We ran r2SCAN+rVV10 on antimony sulfide (Sb2S3) (space group C2/m) and found that its me* (DOS) is 0.85 m₀, its Nc at 300 K is 2e+19 cm^-3, its ΔE to next CB is 0.16 eV, its mh* is 1.7 m₀, its hole density-of-states effective mass is 4.3 m₀ and its VB effective density of states at 300 K is 2.3e+20 cm^-3.

We ran r2SCAN+U on MgCoGaO4 (space group P4_122) and found that its absolute value of the nuclear quadrupole coupling constant of cobalt is 6.98 MHz, its highest pure quadrupole resonance frequency of cobalt is 1.41 MHz, its Vzz(Ga) is -2.41 ×10²¹ V/m², its asymmetry parameter η of the Ga EFG tensor is 0.89, its absolute value of the nuclear quadrupole coupling constant of gallium is 9.97 MHz and its highest pure quadrupole resonance frequency of gallium is 5.60 MHz.

We ran r2SCAN meta-GGA on NaPmS2 (space group R-3m) and found that its formation energy from the elements is -2.10 eV atom⁻¹.

We ran HSE06 hybrid DFT on BaCu2AlS4 (space group I222) and found that its calculated energy gap is 0.82 eV.